First-principles data

r²SCAN+D3(BJ) gives ordered Hf0.8Zr0.2Se2 (C2/m, #12) (remark: doubtful) a CBM effective mass of 0.50 m_0.